{"formula": "wurtzite ZnO(10-10) fluorinated to 11.9 F/nm²", "case": "surface Zn atom (bonded to 2 F and O, and to O of the adsorbate; 0.2 Å below the adsorbate-free surface's top heavy atom) beside intact adsorbed iPrOH, coverage 0.75 per nm²", "xc": "r2SCAN ΔSCF on r2SCAN+rVV10 geometries", "remark": "its lab check passed, but had no case like this; the surface is metastable, as it has a lower form; a bond of the surface opens", "binding energy offset of the zinc 2p3/2 photoemission peak from the substrate's own peak [eV]": 0.82, "initial-state term of ΔEB(Zn 2p3/2) relative to the substrate line [eV]": -0.09, "relaxation contribution to the Zn 2p3/2 chemical shift with respect to the substrate peak [eV]": 0.91}